Calculated properties

formula & functional & remark & reaction energy relative to isolated adsorbed species, without coadsorbate interactions [eV] \\
\hline
N₂H₄* → NH₂NH* + H* on Ir(100) & r2SCAN+rVV10//rev-vdW-DF2 & not checked against measurements & -0.48 \\